OH-terminated amorphous HfO<sub>2</sub> (6.7 OH nm⁻²), reaction O-H* + Mo(cht)(CO)3 → O-Mo(CO)3(cht·H)* (Mo(cht)(CO)3 = tricarbonyl(cycloheptatriene)molybdenum), lateral cell area: 1.19 nm²; r²SCAN+rVV10 (remark: not checked against measurements; one patch of a glass that a learned potential made); reaction energy with the products still adsorbed and the surface annealed, referenced to the separated reactants -0.64 eV
2×1 reconstruction of Si(100) with one NH<sub>2</sub> and one H coadsorbed on each dimer and NH<sub>2</sub> at the same end of every dimer in a row, reaction [C4H9S]* + HfCl4 → Cl* + [C4H9S]HfCl3 at a full inhibitor layer of butanethiol (bound by BuSH + NH2* → C4H9S* + NH3; 3.4 per nm²), less one molecule per cell,, surface cell area 1.18 nm², p = 10 Pa; transition-state theory on rev-vdW-DF2//r²SCAN+rVV10 (remark: not checked against measurements; the separated products may be too high; with estimated vibrations); E<sub>A</sub> (Arrhenius) for volatile product desorption at 250 °C 1.20 eV; log10 of the desorption rate constant of the gaseous product in s⁻¹ at 250 °C 9.1
amorphous WO3 with 4.1 OH per nm² (a model of tungsten's native oxide), reaction C5H13O3Si* + H2O → C5H14O3Si + OH* at a full inhibitor layer of trimethoxy(propyl)silane (bound by Si(nPr)(OMe)3 + H* → SiC5H13O2* + CH4O; 2.0 per nm²), 1.46 nm² cell; optB88-vdW//r²SCAN+rVV10 (remark: r2SCAN+rVV10 missed its lab check on layers' densities and losses; one patch of a glass that a learned potential made); reaction energy from the separated reactants to the adsorbed products -0.14 eV; ΔE<sub>rxn</sub> (separated reactants → separated products) 1.22 eV; byproduct desorption energy, E<sub>des</sub> 1.36 eV
wurtzite-type CoO(0001) surface with a bridging OH coverage of 5.7 nm⁻² (model of the native oxide of Co), reaction C2H5O* → C2H4O + H* at a full inhibitor layer of ethanol (bound by EtOH + OH* → C2H5O* + H2O; 5.7 per nm²), lateral cell area: 1.40 nm²; rev-vdW-DF2//r²SCAN+rVV10 (remark: r2SCAN+rVV10 missed its lab check on layers' densities and losses; this method nearly closes the oxide's gap); reaction energy excluding product desorption 1.01 eV; ΔE<sub>r</sub> (gaseous product desorbed) 1.66 eV; byproduct desorption energy, E<sub>des</sub> 0.65 eV
Si<sub>0.5</sub>Ge<sub>0.5</sub>(100) with OH on each dimer's Si and H on its Ge, on alternate sides of the row, reaction Ge-H* + RuO4 → Ge-(RuO4·H)*, surface cell area 1.22 nm², p = 10 Pa; transition-state theory on r²SCAN+rVV10 (remark: this method missed its lab check on sticking probabilities; a lower, reacted state exists; an electron probably moves on adsorption; its electronic state is in doubt; one random arrangement of the alloy); lg(r<sub>net</sub> / s⁻¹) per site, competing pathways excluded, T = 150 °C 4.3; lg(r<sub>net</sub> / s⁻¹) per site, competing pathways excluded, T = 250 °C 4.2; lg(r<sub>net</sub> / s⁻¹) per site, competing pathways excluded, T = 350 °C 4.2; lg(r<sub>net</sub> / s⁻¹) per site, competing pathways excluded, T = 450 °C 4.0
pristine Cu(111), AlCl3 adsorbed on a full inhibitor layer of aniline (bound by aniline → C6H6N* + ½ H2; 5.4 per nm²), lateral cell area: 1.48 nm²; r²SCAN+rVV10; shortest aluminum–carbon distance, from the molecule to an inhibitor 2.18 Å; Al height of the precursor above the pristine layer's top heavy atom 2.1 Å; Q<sub>Bader</sub>(adsorbate) -0.05 e
pristine Mo(110), reaction MoO2Cl2 → MoO2Cl2* (between the inhibitors) at a full inhibitor layer of octylphosphonic acid (bound by OctPO3H2 → PC8H18O3* + ½ H2; 5.9 per nm²), less one molecule per cell,, surface cell area 1.54 nm², p = 10 Pa; transition-state theory on rev-vdW-DF2//r²SCAN+rVV10 (remark: not checked against measurements; from a constrained structure, not a true saddle; the reference layer relaxed to a lower form; the top may be a constrained point on the way into the layer; with estimated vibrations); activation energy of the reaction from the adsorbed state, from the local Arrhenius slope at 400 °C 1.43 eV; log k (base 10, k in s⁻¹) for the surface reaction from the adsorbed state at 400 °C 1.2; log10 of the reaction probability per surface collision at 400 °C -10.7
β-phase Si<sub>3</sub>N<sub>4</sub>(0001) covered by 6.0 OH and 6.0 NH per nm², bis(ethylbenzene)molybdenum adsorbed, lateral cell area: 1.50 nm²; r²SCAN+rVV10 (remark: not checked against measurements; the slab has a lower form); adsorption energy for molecular (undissociated) adsorption, negative if favourable -0.93 eV